DFT results

Formula; Space group; System; Theory; Remark; Result
slab model of the tetragonal HfO₂ (110) surface (P42/nmc, free-standing, 6 cation layers); -; reference cell for hkl: 3.6 × 3.6 × 5.2 Å, adsorbate loading per face: 2 HCl per 26 Å²; HSE06 on r²SCAN+rVV10 geometries; "not checked against measurements; it may have no barrier to the lower form; only metastable"; "E_surf (mean of both faces, relative to the crystal and free HCl at 0 K) 0.1 J m⁻²; ΔE vs. bulk m-phase (P21/c) and free HCl at 0 K 186.2 meV per cation"
Pca2₁ HfO₂ with Sc on 6.25% and Ta on 6.25% of the cation sites; -; zero stress, one Hf₂₈Sc₂Ta₂O₆₄ special quasirandom structure (SQS); r²SCAN+rVV10; -; "effective coordination number around Sc 6.6; average bond length of Sc 2.153 Å; effective coordination number around Hf 6.8; average bond length of Hf 2.129 Å; effective coordination number around Ta 6.7; average bond length of Ta 2.045 Å"
TiSi; Pnma; 0.2 at.% Ti-rich; RPBE + transition-state theory with r²SCAN vibrations; "the same calculation in r2SCAN missed its lab check on diffusion in compounds; leaves out a mechanism that could be faster; a lower path may exist"; "diffusion activation energy Q of Ti along [100] for net transport, not tracer diffusion, at 300 °C 2.74 eV; log10 of the mass-transport (non-tracer) diffusion coefficient of Ti along the a axis in cm²/s at 100 °C -40.6; log10 of the mass-transport (non-tracer) diffusion coefficient of Ti along the a axis in cm²/s at 300 °C -27.6; log10 of the mass-transport (non-tracer) diffusion coefficient of Ti along the a axis in cm²/s at 400 °C -24.0"
amorphous mixed oxide of indium, gallium and zinc in the atomic proportions 1:2:1; -; Zn atom (bonded to 4 O at 1.92 to 2.04 Å), quenched sample no. 4, free of defects; HSE06 on r²SCAN geometries; "such values missed their lab check; a learned potential made the glass"; electric quadrupole interaction constant C_Q(⁶⁷Zn) 27.2 MHz
gas-phase reaction Hf(NMe2)2(OH)2 → Hf(NMe2)2(OH) + OH; -; -; PBE0-D3(BJ); not checked against measurements; "enthalpy of bond dissociation at 298 K 527.8 kJ/mol; reaction entropy change at 298 K, 1 bar 143 J/(mol K)"
the first intermediate in the aqueous cleavage of the Si-O bond of Si(OH)2F-OSiH3 (a cluster model of SiO2) by acid hydrolysis with H3O⁺; -; "2 further explicit waters, etchant at 1 mol/L, associative path; at this point: adduct"; B3LYP-D4/C-PCM; -; Si–O_LG distance (LG: leaving group) 1.850 Å
the reaction CF3CO* → CF3* + CO* on Rh(111) precovered with 4.0 CO per nm²; -; 1.01 nm² cell; r²SCAN+rVV10//rev-vdW-DF2; "the same calculation in rev-vdW-DF2 missed its lab check on clean surfaces' barriers; the slab's lower magnetic state isn't used"; "E_TS − E_IS, with the adsorbed reactant as initial state 1.42 eV; reverse activation barrier from the separately adsorbed products 2.18 eV; transition-state energy relative to that on the clean surface, both referenced to the gas phase 0.10 eV"
SiO₂ (amorphous, surface OSiMe3: 2.1 nm⁻², surface OH: 2.1 nm⁻²); -; band of the umbrella of CH3 bonded to Si (9 modes per cell), 1.5 nm² supercell; r²SCAN+rVV10; "such values missed their lab check in r2SCAN+rVV10; one small patch, and a learned potential made the glass"; "intensity-weighted mean harmonic frequency 1269 1/cm; harmonic frequency with H replaced by D 1009 1/cm"